Simulation summary

* ScAg2O4 (space group I4_1/a, no. 88): SevenNet-l3i5 (machine-learned potential) ΔHf -1.20 eV/atom
* LuHfIn (space group P4/nmm, no. 129): r²SCAN volumetric mass density 10.36 g cm⁻³, average nearest-neighbor distance 3.070 Å, unit-cell edge length a 4.339 Å, cell length c 7.976 Å, avg. NN distance at the Lu site (9 neighbors) 3.264 Å
* Ca2CrI6 (space group P-31m, no. 162), pressurized to 1 GPa: PBEsol+DMFT calculated band gap 0.95 eV
* Sc4RhCu2Pb (space group R-3m, no. 166): vdW-DF3-opt2 (remark: doubtful: it includes the strain energy of another functional's geometry) ΔHf -0.50 eV/atom
* Ca2Bi2O7 (space group C2/m, no. 12): r²SCAN calculated direct gap Eg,dir 1.595 eV
* BiSb2Te4 (space group R-3m): LDA (remark: without LO-TO splitting) highest-frequency Γ mode without LO–TO splitting 137 1/cm
* trigonal Se (space group P3_121, no. 152), +1.5% shear deformation between [0001] and [1-100]: rev-vdW-DF2 (remark: doubtful: it relaxed to a cell whose proportions differ from the given one's by over 8%) calculated band gap 0.41 eV; vs experiment: unstrained Se (P3121): band gap = 1.8 eV (0 K)
* CrCu5 (space group Cm): HSE06 calculated band gap 0.00 eV
* W3TaSi8 (space group Cmmm, no. 65): MACE-MPA-0 (machine-learned potential) frequency of the lowest Γ-point optical mode (negative values denote imaginary frequencies) 112.3 1/cm
* BaCdBiH (space group P4/nmm): PBEsol (remark: doubtful: differences from other cells or methods may come from unequal k-meshes, smearings or other settings) G_VRH 18.03 GPa, Hill Young's modulus EH 46.37 GPa, C44 16.51 GPa
* SiF4 (space group C2/c, no. 15): rVV10 (remark: doubtful) mh* (harmonic average over directions) 7.024 m_0
* BaCrF6 (space group Fm-3m, no. 225), spiral order, spins rotating in 120° steps: r²SCAN N(E) within ~0.4 eV of EF 0.525 states/eV per atom, largest local magnetic moment (spin contribution) 1.668 Bohr magnetons